First-principles data

HF2⁻-induced splitting of Ge(OH)F2-SiH3 (SiGe model cluster) at its Ge–Si bond under aqueous conditions, associative pathway, 3 additional explicit waters, etchant concentration 1 mol/L | ωB97M-V/SMD//B3LYP-D4 (remark: this method missed its lab check; no saddle was found, so a constrained structure stands in for it) | electronic energy of the first transition state relative to the separated reactants (Ge-F forms): -39.5 kJ/mol
the aqueous cleavage of the Si-O bond of Si(OH)F2-OSiH3 (a cluster model of SiO2) by H3PO4 with H3O⁺, 3 further explicit waters, etchant at 1 mol/L, its parts already together, associative path | ωB97M-V/SMD//B3LYP-D4 (remark: this method missed its lab check) | electronic energy of the first transition state relative to the separated reactants (Si-O forms): -36.1 kJ/mol | electronic energy of the second transition state relative to the separated reactants (H transfer): -17.6 kJ/mol | electronic energy of the second intermediate relative to the separated reactants (adduct): -19.7 kJ/mol | electronic energy of the third transition state relative to the separated reactants (Si-O breaks): -13.4 kJ/mol
aqueous cleavage of the Ge-Ge bond of GeH-Ge at a corner of a ten-atom cage cut from germanium and capped with H, as on a (111) face (a cluster model of germanium) by F⁻, direct mechanism with no adduct intermediate, 3 additional explicit waters, etchant concentration 1 mol/L | ωB97M-V/SMD//B3LYP-D4 (remark: this method missed its lab check; no saddle was found, so a constrained structure stands in for it) | electronic energy of the first transition state relative to the separated reactants (Ge-F forms and Ge-Ge breaks): 79.2 kJ/mol
the aqueous cleavage of the Hf-N bond of Hf(OH)3-NHHf(OH)3 (a cluster model of the oxidised surface of a nitride of Hf) by H2O2 (keeping its O-O bond), 3 further explicit waters, etchant at 1 mol/L, a path on which the metal first binds the new group | ωB97M-V/SMD//B3LYP-D4 (remark: this method missed its lab check; includes the metal's uptake of water; the metal may hold too few waters; forms with a further bridge, which can be much lower, were left out) | electronic energy of the first transition state relative to the separated reactants (Hf-O forms): -225.3 kJ/mol | electronic energy of the second transition state relative to the separated reactants (H transfer): -234.8 kJ/mol | electronic energy of the third transition state relative to the separated reactants (H transfer): -258.8 kJ/mol
aqueous-phase scission of the Si-N linkage of the cluster SiF3-N(SiH3)2 (model for Si3N4) by AcOH, associative pathway, 3 additional explicit waters, etchant concentration 1 mol/L | ωB97M-V/SMD//B3LYP-D4 (remark: this method missed its lab check; no saddle was found, so a constrained structure stands in for it) | electronic energy of the first transition state relative to the separated reactants (Si-O forms): -29.8 kJ/mol
the aqueous cleavage of the Ge-Si bond of GeH-Si at a corner of a ten-atom cage cut from silicon and capped with H, as on a (111) face, with Si elsewhere (a cluster model of SiGe) by OH⁻, 3 further explicit waters, etchant at 1 mol/L, direct path with no adduct | ωB97M-V/SMD//B3LYP-D4 (remark: this method missed its lab check) | electronic energy of the first transition state relative to the separated reactants (Ge-O forms and Ge-Si breaks): 55.0 kJ/mol
Si–O bond cleavage in Si(OSiH3)2F-OSiH3 (a cluster model of SiO2) by H3PO4 together with H3O⁺ in aqueous solution, 3 extra explicit H2O, [preassociated etchant] = 1 M, associative mechanism | ωB97M-V/SMD//B3LYP-D4 (remark: this method missed its lab check) | electronic energy of the first transition state relative to the separated reactants (Si-O forms): -27.6 kJ/mol | electronic energy of the first intermediate relative to the separated reactants (adduct): -36.4 kJ/mol | electronic energy of the second transition state relative to the separated reactants (H transfer): -11.5 kJ/mol | electronic energy of the second intermediate relative to the separated reactants (adduct): -17.1 kJ/mol | electronic energy of the third transition state relative to the separated reactants (Si-O breaks): -12.9 kJ/mol